Simulation summary

## H_i in a-Ga-Zn-O (Ga:Zn = 1:2), number of atoms: 156, sample index: 3
r2SCAN + transition-state theory results
remark: a learned potential made the glass; the activation energy is too high, to judge by measurements
log10 of the pre-exponential factor of the diffusion coefficient in cm²/s, q = +1, from 100 to 400 °C: -1.5

## Ti [P6_3/mmc], diffusion of interstitial S, fastest diffusion direction, in the (001) plane, p(H2S) = p(H2) = 1 bar, assuming a dilute solution and no compound formation
RPBE + harmonic transition-state theory on rescaled r2SCAN geometries and vibrations results
remark: not checked against measurements; beyond the dilute limit, so only a formal value
base-10 logarithm of the permeability in atoms per meter per second at 100 °C: 23.1
base-10 logarithm of the permeability in atoms per meter per second at 400 °C: 21.8
base-10 logarithm of the permeability in atoms per meter per second at 800 °C: 21.2

## the reaction SiH3N(C(CH3)(NCH3))(CH3)* → Me-amd* + SiH3* on Co/Si-terminated CoSi2(110), Me-amd: N,N'-dimethylacetamidinate
rev-vdW-DF2 results
remark: this method missed its lab check; it probably has a faster way to split; DFT didn't follow the whole path
forward activation barrier from the adsorbed reactant: 0.08 eV
apparent activation barrier, referenced to the gas-phase reactant: -0.95 eV

## a shorted capacitor of wurtzite Al0.67Sc0.33N (0001) between Pt(111) electrodes, 8 cation planes thick, ordered alloy with zigzag chains of the rarer cation, fcc Pt strained to fit the film, abrupt single-domain model, with Ta in place of the metal of the electrode's first plane at its top interface, polarized toward the top interface, planes counted from the interface that the polarization points away from
r2SCAN+rVV10 results
remark: not checked against measurements; an electrode reconstructed
DOS at the Fermi level in cation layer 1: 0.021 per eV per cation
DOS at the Fermi level in cation layer 2: 0.0032 per eV per cation
DOS at the Fermi level in cation layer 3: 0.00035 per eV per cation
DOS at the Fermi level in cation layer 4: 8.1e-05 per eV per cation
DOS at the Fermi level in cation layer 5: 0.00025 per eV per cation
DOS at the Fermi level in cation layer 6: 0.00091 per eV per cation

## Mo3Si [Pm-3n], Cr3Si structure, under uniaxial tensile stress along [110]
PBEsol results
remark: the same calculation in r2SCAN missed its lab check; in r2SCAN an instability sets in before the peak
theoretical tensile strength, taken at the first true-stress peak: 32.5 GPa

## Ta [Im-3m], random distribution of W on the Ta sublattice, 12.0 for every 100 atomic sites of the perfect crystal
PBEsol results
typical W–W NN distance: 3.02 Å
typical d_NN(W→Ta): 2.77 Å
typical Ta–Ta NN distance: 2.81 Å

## amorphous Ga-Zn oxide (Ga:Zn = 5:1), O atom (bonded to 3 Ga at 1.84 to 1.97 Å), defect-free, quenched sample 6
r2SCAN results
remark: such values missed their lab check; a learned potential made the glass
¹⁷O quadrupole coupling C_Q (eQV_zz/h): 6.35 MHz
η (EFG): 0.17

## bare Ni(111), ordered monolayer of the carboxylic acid C12H24O3 (R-COOH → RCOO* + ½ H2, R = 11-hydroxyundecyl), 3.85 molecules per nm², 1 per cell
rev-vdW-DF2 results
remark: this kind of calculation missed its lab check; such tilts were far too large
tilt angle of the tails relative to the surface normal: 47 deg

## the reaction NbCl5* → NbCl4* + Cl* on Si-terminated NbSi2(10-12) precovered with 3.3 N(CH3)2 per nm², 1.53 nm² cell
r2SCAN+rVV10//rev-vdW-DF2 results
remark: the same calculation in rev-vdW-DF2 missed its lab check on clean surfaces' barriers; the saddle has no imaginary mode on a rigid slab; the surface itself rearranges; the layer rearranges into a higher form than its reference, and a lower one may exist; the search may have missed a lower arrangement of the layer
apparent activation barrier, referenced to the gas-phase reactant: -1.50 eV
transition-state energy relative to that on the clean surface, both referenced to the gas phase: 1.07 eV

## α-quartz O2Si [P3_221], vacancy–Zr complex (VSi–ZrSi), net magnetization 0 μB (q = 0), 1 μB (q = -1)
DD-r2SCAN results
mass-weighted atomic displacement between the relaxed 0 and -1 charge states: 9.35 amu^½ Å
largest single-atom relaxation between charge states 0 and -1: 1.33 Å

## CdTe [F-43m], under uniaxial tension along [211], all other stress components relaxed
PBEsol results
tensile stress (true) at 1% extension: 0.40 GPa
tensile stress (true) at 2.5% extension: 1.00 GPa
tensile stress (true) at 5% extension: 2.06 GPa
tensile stress (true) at 7.5% extension: 3.09 GPa
tensile stress (true) at 10% extension: 4.08 GPa
tensile stress (true) at 12.5% extension: 4.99 GPa

## diamond cubic Si [Fd-3m], Zn–C complex (ZnSi–CSi), minimum-energy configuration at every charge state
r2SCAN results
double acceptor level (-1/-2) above E_v: 0.48 eV
pressure coefficient of the energy separation from the VBM up to the (-1/-2) level: -3 meV/GPa
linear pressure coefficient of E_CBM − ε(-1/-2): -14 meV/GPa

## amorphous InGaZnO4 with 6.9 OH per nm², N atom (bonded to 2 C and Si) of intact adsorbed SiH2(NEt2)2, coverage 0.43 per nm²
PBEsol ΔSCF on r2SCAN+rVV10 geometries results
remark: not checked against measurements; one small patch, and a learned potential made the glass; the surface is metastable, as it has a lower form; at best metastable, as a reacted form is lower; a bond of the surface opens
ΔE_B(N 1s) vs. N bonded to 2 C and Si in gas-phase SiH2(NEt2)2: -1.04 eV

## amorphous Ga2O3, Ga atom (bonded to 5 O at 1.87 to 2.09 Å) (the higher in coupling of 2 such), defect-free quenched configuration #6
HSE06 on r2SCAN geometries results
remark: such values missed their lab check; a learned potential made the glass
gallium-71 quadrupolar coupling C_Q: 23.0 MHz

## reaction H2* → 2 H* on Al-terminated γ-TiAl(110) precovered with 8.8 H per nm², in-plane cell area 1.37 nm²
harmonic transition-state theory on r2SCAN+rVV10//rev-vdW-DF2 results
remark: the same calculation in rev-vdW-DF2 missed its lab check on clean surfaces' barriers; the slab's lower magnetic state isn't used
log10 k_fwd (s⁻¹) at 200 °C: 2.9
log10 k_fwd (s⁻¹) at 300 °C: 4.1
log10 k_fwd (s⁻¹) at 400 °C: 4.9
log10 of the reverse reaction rate per site in s⁻¹ at unit coverages and 300 °C: 3.9
log10 of the reactive sticking coefficient at 300 °C, neglecting site blocking by the layer: -8.5

## the reaction Ni(tmeda)Cl2* → Ni(CH3N(CH2)CH2CH2N(CH3)CH3)Cl2* + H* on Ni/Si-terminated NiSi(111) precovered with 2.6 N(CH3)2 per nm², 1.54 nm² cell, tmeda: tetramethylethylenediamine
RPBE//rev-vdW-DF2 results
remark: an adsorbed state may be short-lived; the barrier may be too low, as DFT didn't follow the whole path; may be bound too weakly, as this method favours another spin; the reactant is unbound in this method, so this means little
forward activation barrier from the adsorbed reactant: 2.05 eV